First-principles data

r2SCAN+D3(BJ)-ATM run on TeSe₃O₈ (C2, #5) (remark: doubtful: it includes the strain energy of another functional's geometry) finished: enthalpy of mixing ΔH_mix from the P41212 end members TeO₂ and SeO₂ = -12.59 meV/atom